DFT results

1. tetragonal MnNb2Si2 (P4/mbm, no. 127), Sb substituting for Si (Sb(Si)), 1 in 12: HSE06 (remark: not the ground state) density of states within about 0.4 eV of the Fermi energy 0.336 states/eV per atom, spin polarization ratio near the Fermi energy 51.40 %, total magnetic moment per cell 20.07 Bohr magnetons, largest atomic spin magnetic moment 3.968 Bohr magnetons